## a-InGaZnO (In:Ga:Zn = 2:3:1), O atom (bonded to 1 In and 2 Ga; 2.30 Å from the defect) at interstitial H (charge +1; as a hydroxyl; nearest metals Ga at 2.3 Å, Ga at 2.6 Å, In at 2.6 Å, In at 3.0 Å and Ga at 3.0 Å)
DFT-r2SCAN results
remark: not checked against measurements; a learned potential made the glass; without the cell's charged background, about 0.2 eV higher per unit of positive charge; with the core hole its sign may differ
initial-state contribution to the O 1s binding energy shift from the average over O atoms in the defect-free film: 0.50 eV
change in the atom's initial-state O 1s binding energy on introducing the defect: 0.04 eV

## baddeleyite-type HfO2, hydrogen–niobium defect pair (H_i–Nb_Hf), net spin moment: 0 μB for charge +2, 1 μB for charge +1, metastable defect configuration for charge +1
DD-r²SCAN results
remark: the pair isn't bound at some charges; such values missed their lab check
vertical transition energy for radiative electron capture, initial charge state +2: 1.68 eV
E_opt (vertical), electron photoionization to the conduction band from charge +1: 3.61 eV

## Si (Fd-3m), S on Si's site at the 30° Shockley partial, Burgers vector 1/6⟨112⟩, line along ⟨110⟩, glide plane (111), core structure: glide set, with its core atoms paired along the line, one defect per 15.4 Å of line
HSE06 on r²SCAN geometries results
remark: the same calculation in r2SCAN missed its lab check
Eb to the dislocation (Eb > 0 attractive), EF at midgap, q_core = 0, q_bulk = +1: 1.07 eV
Eb to the dislocation (q = 0, Eb > 0 attractive): 1.42 eV

## zinc telluride ZnTe, zinc-site germanium (Ge_Zn), lowest formation energy configuration for each q
DFT-HSE06 results
remark: not checked against measurements
triply degenerate eigenvalue of the elastic dipole tensor (q = 0, > 0 for dilatation of the crystal): 5.1 eV

## β-Ga2O3, gallium-site silver (Ag_Ga), charge -1, spin 1/2, on the Ga site with 6 O at a mean 2.00 Å, about C1 symmetry, nucleus: Ga with 6 O at 1.95 to 2.10 Å, 3.14 Å from the atom with the most spin
DD-PBE0 on HSE06 geometries results
⁶⁹Ga quadrupole coupling constant: 14.5 MHz
local spin population from Voronoi analysis: -0.002 electrons

## gaseous Y(NEtMe)2(OH), name: bis(ethylmethylamido)(hydroxo)yttrium
ωB97M-V//ωB97X-D3(BJ) results
contribution of nitrogen 2p atomic orbitals to the molecular orbital that loses an electron on vertical ionization: 72 %
contribution of hydrogen 1s atomic orbitals to the molecular orbital that loses an electron on vertical ionization: 18 %
contribution of yttrium 4d atomic orbitals to the molecular orbital that loses an electron on vertical ionization: 4 %
rms radius of the orbital vacated by ionization without geometry relaxation: 1.7 Å

## a-InGaZnO (In:Ga:Zn = 3:2:1), O atom (bonded to 3 In at 2.10 to 2.23 Å), defect-free, melt-quenched sample 6
LAK on r²SCAN geometries results
remark: such values missed their lab check; a learned potential made the glass
C_Q(¹⁷O): 5.34 MHz

## N vacancy near the interface of SiO2 on Si3N4 (model 2), 3-coordinated site (all Si) in amorphous SiO2, 0.4 Å away from interface 2
DFT-r2SCAN results
remark: one site in one model; includes a wider rearrangement of the stack; the defect moves or rebonds away from this site; the same calculation in HSE06 missed its lab check
ε(+1/-1) − E_VBM, a-Si3N4: 1.76 eV

## reaction Ir(CH2CH)(C2H4)(acac)* → Ir(CH2CH)(acac)* + C2H4* on Ir(100), acac: acetylacetonate
RPBE//rev-vdW-DF2 results
remark: DFT didn't follow the whole path
activation energy (Ea) relative to the adsorbed reactant state: 0.64 eV

## a-InGaZnO (In:Ga:Zn = 1:2:1), O atom (bonded to 1 In, 1 Ga and 1 Zn at 1.80 to 2.06 Å), defect-free, melt-quenched sample 5
LAK on r²SCAN geometries results
remark: such values missed their lab check; a learned potential made the glass
C_Q(¹⁷O): 4.47 MHz

## a-In-Zn-O (cation ratio In:Zn = 1:5), O atom (bonded to 2 In and 1 Zn; 3.28 Å from the defect) at interstitial H (charge -1; as H on metal; nearest metals Zn at 1.7 Å, Zn at 1.7 Å, Zn at 2.9 Å, Zn at 3.1 Å and Zn at 3.2 Å)
HSE06 on r²SCAN geometries results
remark: such values missed their lab check; a learned potential made the glass; usually not the lowest form at this charge
C_Q(¹⁷O): 4.79 MHz

## a-InGaZnO (In:Ga:Zn = 1:1:2), O atom (neighbours Ga at 1.93 Å (which has 3 O), Zn at 1.96 Å (4 O), In at 2.13 Å (5 O), Zn at 2.25 Å (5 O); 3.06 Å from the defect) at an O vacancy (charge 0; the missing O was bonded to 2 Ga and 1 Zn; nearest metals Ga at 1.5 Å, Ga at 1.7 Å, Zn at 2.0 Å, Zn at 3.5 Å and Ga at 3.6 Å), spectrum broadened by 1 eV, photon energies calibrated using the experimental ZnO peak
r²SCAN with half a core hole results
remark: such values missed their lab check; a learned potential made the glass
oxygen K-edge XAS onset (0.25 Mb cross-section threshold): 531.35 eV
center of gravity of the O K-edge absorption from 528 to 548 eV: 538.89 eV
O K-edge XAS peak position (1st of 3 peaks): 534.0 eV
O K-edge absorption peak energy (2nd of 3 peaks): 538.7 eV
O K-edge absorption peak energy (3rd of 3 peaks): 543.0 eV